DFT results

- Zr3SSe5 [#156], V(S)⁰, 36-atom supercell, elemental reference states: LDA (remark: doubtful: it includes the strain energy of another functional's geometry) E_form 3.98 eV
- CrPd14Te [#123], Te(Pd)⁰ (site 1 of 5), 32-atom supercell, elemental reference states: PBEsol E_form -0.88 eV
- Fe7Pt3Ni2 [#10], V(Fe)⁰ (site 2 of 5), 24-atom supercell, elemental reference states: PBEsol E_form 1.69 eV
- Mo3S3Br [R-3], neutral Mo-on-Br antisite, 28-atom cell, from the pure elements: r2SCAN E_form 5.03 eV
- PtNi3GeSi3 [#146], V(Ge)⁰, 32-atom supercell, elemental reference states: MACE-MPA-0 (machine-learned potential) E_form -0.39 eV
- Sc4Ag2ZnAl [R-3m], neutral Ag vacancy, 32-atom cell, from the pure elements: HSE06 (remark: doubtful: it includes the strain energy of another functional's geometry) E_form 1.45 eV
- ZrWTi3C5 [#160], V(C)⁰ (site 1 of 5), 40-atom supercell, elemental reference states: HSE06 (remark: doubtful: it includes the strain energy of another functional's geometry) E_form 0.94 eV
- In5AlP5As [Pm], neutral In vacancy (site 1 of 5), 24-atom cell, from the pure elements: PBEsol E_form 3.03 eV
- Mg5HfAu6 [P-1], neutral Hf-on-Mg antisite (site 1 of 3), 24-atom cell, from the pure elements: r2SCAN E_form 0.55 eV
- GaAl5As5Sb [#156], Al(Ga)⁰, 48-atom supercell, elemental reference states: HSE06 (remark: doubtful: it includes the strain energy of another functional's geometry) E_form -0.27 eV
- Ti2VB2 [#127], Ti(V)⁰, 30-atom supercell, elemental reference states: LDA (remark: doubtful: it includes the strain energy of another functional's geometry) E_form 0.07 eV
- In4Ga3As7 [#1], As(Ga)⁰ (site 2 of 3), 28-atom supercell, elemental reference states: r2SCAN E_form 2.18 eV